DFT-r2SCAN gives Ba₂In₄IrPt (Amm2, No. 38) a calculated band gap of 0.00 eV.
DFT-HSE06 gives Ba₅Co₅O₁₄ (C2, No. 5) a calculated band gap of 2.47 eV.
DFT-HSE06 gives NiPd2Sb2 (Ibam) a calculated band gap of 0.00 eV.
r2SCAN+rVV10 gives C5H12ClGaO (P21/c) a calculated band gap of 5.36 eV.
DFT-HSE06 predicts that Rb3LiNp2Se6 (C2/m) has a calculated band gap of 2.30 eV.
DFT-HSE06 predicts that Br₈TcZn₂ (C2/m, No. 12) has a calculated band gap of 2.00 eV.
DFT-HSE06 predicts that Cl₃FrMn (P6₃/mmc, No. 194) has a calculated band gap of 5.37 eV.
DFT-HSE06 gives CoPd₂S₂ (Ibam, No. 72) a calculated band gap of 0.00 eV.
DFT-r2SCAN predicts that LaAgGe2S6 (C2/c) has a calculated band gap of 1.84 eV.
DFT-HSE06 predicts that Ba₂O₆RhSr (Fm3̄m, No. 225) has a calculated band gap of 1.22 eV.
r2SCAN+rVV10 predicts that Ag₂S₂Se₂SnSr (C2, No. 5) has a calculated band gap of 0.31 eV.
DFT-HSE06 predicts that ordered Rb₀.₇₅K₀.₂₅TlCl₂ (R3̄m, No. 166) has a calculated band gap of 4.54 eV.
DFT-HSE06 gives GaRh₂SbTa₂ (I4̄2d, No. 122) a calculated band gap of 1.34 eV.
r2SCAN+U gives CrLi₂O₁₄P₄V (P1, No. 1) a calculated band gap of 1.76 eV.
DFT-HSE06 gives CoMnNaSe₃ (P2₁/m, No. 11) a calculated band gap of 0.55 eV.
DFT-r2SCAN predicts that Na₄O₅Tc (P1̄, No. 2) has a calculated band gap of 0.50 eV.
DFT-HSE06 predicts that Mn₂O₅P (C2/c, No. 15) has a calculated band gap of 1.87 eV.
DFT-HSE06 predicts that In₈PdSn₂ (C2/m, No. 12) has a calculated band gap of 0.00 eV.
DFT-r2SCAN gives AlLi₄O₆Tc (C2, No. 5) a calculated band gap of 0.00 eV.
GW (G0W0 from r2SCAN) gives MoSe2 (P-6m2) a calculated band gap of 1.38 eV. Experimentally, MoSe2 (layer-type, P63/mmc) has a band gap of 1.1 eV.
DFT-HSE06 predicts that La3Mn2N6 (I4/mmm) has a calculated band gap of 0.00 eV.
DFT-HSE06 predicts that PmPuRb₂Te₄ (P2/m, No. 10) (remark: 4f levels left out) has a calculated band gap of 1.90 eV.
DFT-r2SCAN gives Cu₄Ho₃Sn₄ (C2/m, No. 12) (remark: 4f levels left out) a calculated band gap of 0.00 eV.
DFT-r2SCAN gives La₂PdRh₄Sn₃ (P4̄m2, No. 115) a calculated band gap of 0.00 eV.
DFT-HSE06 predicts that EuLi₂S₄Si (I4̄2m, No. 121) has a calculated band gap of 2.63 eV.
DFT-r2SCAN predicts that FrCuF3 (P4/mbm) has a calculated band gap of 2.03 eV.
DFT-HSE06 predicts that Br₂Cl₄K₂Zr (C2/m, No. 12) has a calculated band gap of 4.50 eV.
GW (G0W0 from r2SCAN) gives Ba3V2O7 (I4/mmm) a calculated band gap of 1.35 eV.
DFT-HSE06 predicts that O₈RbScSe₂ (P3̄, No. 147) has a calculated band gap of 6.27 eV.
DFT-HSE06 gives AlCrO₆V₂ (R3, No. 146) a calculated band gap of 2.59 eV.
r2SCAN+rVV10 predicts that I₆Na₃Pr (C2, No. 5) (remark: 4f levels left out) has a calculated band gap of 3.47 eV.
DFT-HSE06 predicts that Li2CuPtO4 (P2/m) has a calculated band gap of 3.10 eV.